First-principles data

1. β-Si3N4 (P63/m), C on N's site next to P on Si's site, charge -1, spin 1/2, on the N site with 3 Si at a mean 1.74 Å, about Cs symmetry, nucleus: N with 1 P at 1.73 Å and 2 Si at 1.73 to 1.75 Å, 1.73 Å from the atom with the most spin: HSE06 (remark: this charge is never the stable one) smallest-magnitude principal value of the ¹⁴N hyperfine tensor 9.49 MHz, intermediate-magnitude principal value of the ¹⁴N hyperfine tensor 9.75 MHz, A(¹⁴N) principal value (largest in magnitude) 11.8 MHz, core-polarization correction to the ¹⁴N Fermi-contact hyperfine coupling -0.03 MHz